Crystal  System  Method  Remark  Result
the reaction (CH3)2NNH2* → CH3N(CH2)NH2* + H* on Rh(111) precovered with 1.9 acac per nm²  1.57 nm² cell, acac: acetylacetonate  optB88-vdW//rev-vdW-DF2  the same calculation in rev-vdW-DF2 missed its lab check on clean surfaces' barriers; the barrier may be too high, as the path starts above the reactants' lowest state  intrinsic activation energy of the surface step, from the adsorbed reactant 0.90 eV
CH₃CH₂I(ads) → CH₃CHI(ads) + H(ads) on Mo(110) at a PhEt precoverage of 1.7 nm⁻²  1.75 nm² cell, PhEt: ethylbenzene  optB88-vdW//rev-vdW-DF2  the same calculation in rev-vdW-DF2 missed its lab check on clean surfaces' barriers; the barrier may be far too high, as the path may not begin at the reactant's lowest pose; the layer rearranges into a higher form than its reference, and a lower one may exist; the search may have missed a lower arrangement of the layer; the path may rise further; only an estimate, as no saddle converged; further bonds break past the saddle; the top lies below the separated reactants or products  intrinsic activation energy of the surface step, from the adsorbed reactant 0.57 eV
the reaction SiH2C(CH3)(NCH3)2* → SiHC(CH3)(NCH3)2* + H* on Ni/Si-terminated NiSi(010) (axes b < a < c)  -  rev-vdW-DF2  this method missed its lab check  intrinsic activation energy of the surface step, from the adsorbed reactant 0.46 eV
the reaction (CH3)2NNH2* → N(CH3)2* + NH2* on Ru(0001) precovered with 1.3 dmpd per nm²  1.59 nm² cell, dmpd: 2,4-dimethylpentadienyl  optB88-vdW//rev-vdW-DF2  the same calculation in rev-vdW-DF2 missed its lab check on clean surfaces' barriers  intrinsic activation energy of the surface step, from the adsorbed reactant 0.47 eV
elementary step Ir(CO)₂* + * → Ir(CO)* + CO* on Ir(100)  -  optB88-vdW//rev-vdW-DF2  the same calculation in rev-vdW-DF2 missed its lab check; DFT didn't follow the whole path  intrinsic activation energy of the surface step, from the adsorbed reactant 0.10 eV
Al(N(CH₃)₂)2(ad) → Al(N(CH₃)₂)(ad) + N(CH₃)₂(ad) on RuAl(110) (Al/Ru-terminated)  -  rev-vdW-DF2  this method missed its lab check  intrinsic activation energy of the surface step, from the adsorbed reactant 0.56 eV
reaction HfCp(NH)Cl* → HfCpCl* + NH* on Hf/N-terminated HfN(100)  -  r2SCAN+rVV10//rev-vdW-DF2  the same calculation in rev-vdW-DF2 missed its lab check  intrinsic activation energy of the surface step, from the adsorbed reactant 2.13 eV
the reaction SiH3CH3* → CH3* + SiH3* on Si-terminated tetragonal MoSi2(112) precovered with 2.4 (CH3)3CN per nm²  1.65 nm² cell  optB88-vdW//rev-vdW-DF2  the same calculation in rev-vdW-DF2 missed its lab check on clean surfaces' barriers; a structure isn't fully relaxed; the barrier may be too low, as DFT didn't follow the whole path  intrinsic activation energy of the surface step, from the adsorbed reactant 1.88 eV; reverse barrier referenced to the products adsorbed separately 2.30 eV; transition-state level on the energy profile, with the gas-phase reactant as zero 1.47 eV